compound  system  method  remark  result
NH-terminated TiN(111) (1 ML of NH on the sites of the next N layer)  O atom (bonded to Ti of the surface; accepting an H bond from N) of reacted O3 (split into HO2 (with H from the slab, on Ti) and O (on Ti)), adsorption density 1.08 nm⁻²  r2SCAN+rVV10  an idealized termination; other products may be lower  O–Ti(surf) bond length 1.66 Å; H···acceptor distance of the hydrogen bond accepted from N 1.85 Å; height h above the top non-H atom of the adsorbate-free slab 2.3 Å
hydroxylated (001) face of anatase-phase TiO2 bearing 4.7 terminal OH groups per square nanometer  surface O atom (bonded to Ti, and to Ti of the adsorbate; 0.4 Å above the adsorbate-free surface's top heavy atom) beside the adsorbed product of the step O-TiCl3* + H2O → O-TiCl2(OH)* + HCl (earlier: TiCl4 binds at O-H and loses Cl as HCl), adsorption density 0.78 nm⁻²  r2SCAN+rVV10  the real surface's full reconstruction is left out; the product may have lower forms  d(O–Ti) 1.88 Å; surface–adsorbate O–Ti bond length 1.79 Å